Simulation summary

With GFN1-xTB (tight binding), we obtain for hexagonal silicon carbide (SiC) [P6_3/mmc, #194] an energy relative to the P63mc structure of 853.9 meV/atom.